Calculated properties

## C, atomically thin sheet, uniaxial strain εyy = -1%, y in-plane and ⊥ shortest lattice vector
GGA-PBE results
remark: doubtful
work function: 4.22 eV

## BeSiCTe, atomically thin sheet
RPBE+D3+SOC results
remark: doubtful
work function: 4.49 eV

## ReSSe, sheet
r²SCAN results
remark: doubtful
work function: 4.37 eV

## WS2, sheet
MS2 results
work function: 5.84 eV

## YCI, atomically thin sheet, +1.2% in-plane biaxial strain
GGA-PBE results
work function: 4.43 eV

## HfSTe, atomically thin sheet, -1.2% in-plane biaxial strain
LDA+SOC results
remark: doubtful
work function: 4.85 eV

## TaS2, atomically thin sheet, +2% in-plane biaxial strain
GGA-PBE results
work function: 5.08 eV

## SnZrSe4, atomically thin sheet, uniaxial strain εyy = +4.8%, y in-plane and ⊥ shortest lattice vector
LDA results
remark: doubtful
work function: 5.95 eV

## TaPtS4, sheet
r²SCAN results
work function: 5.23 eV

## GaSbSeTe2, atomically thin sheet
GGA-PBE results
remark: doubtful
work function: 5.22 eV

## ReMoSe4, atomically thin sheet, +3% in-plane biaxial strain
r²SCAN results
work function: 4.45 eV

## FeCrO4, sheet, +3% uniaxial strain in its plane, at right angles to a shortest lattice vector, other dimensions held
GGA-PBEsol results
work function: 7.02 eV